DFT results

ZnIn2SnP4 (space group Fmm2); HSE06; c-axis lattice parameter 11.58 angstrom; crystallographic density D_x 4.612 g/cm^3; average nearest-neighbor distance ⟨d_NN⟩ 2.461 angstrom
LiIn3As2S2 (space group P-4m2); TPSSh; calculated minimum vertical band gap 1.127 eV
HgCu5 (space group P-62m); BLYP; formation enthalpy 0.01 eV/atom
InTi5 (space group Cmmm), -0.75% strain applied along the [010] axis; PBEsol; near-Fermi-level density of states (DOS, window half-width ≈ 0.2 eV) 1.346 states/eV per atom; strain-induced change in total energy 0.201 meV per atom; σ_uniaxial (tensile > 0) -0.324 GPa
O7PRh3 (space group R3m); SevenNet-0 (machine-learned potential); lowest zone-centre optic mode frequency (negative when imaginary) -55.78 cm^-1
CuGaPd2 (space group P4/mmm), (001) plane strained biaxially by -0.8%; MGGAC; near-Fermi-level density of states (DOS, window half-width ≈ 0.2 eV) 0.184 states/eV per atom; average Fermi velocity 6.240 10⁵ m/s
La3NbO7 (space group Pnma), (100) plane strained biaxially by +1.2%; HSE06; calculated energy gap 4.51 eV; vs experiment: unstrained La3NbO7 (phase not stated): band gap 3.9 eV (powder)
CaH2S2 (space group P-3m1), same cell size and shape as SrH2S2; rVV10; modulus of rigidity (Hill average) 7.49 GPa; modulus of elasticity (Hill average) 17.99 GPa; elastic stiffness constant C11 31.06 GPa; elastic stiffness constant C12 12.01 GPa; elastic stiffness constant C13 1.98 GPa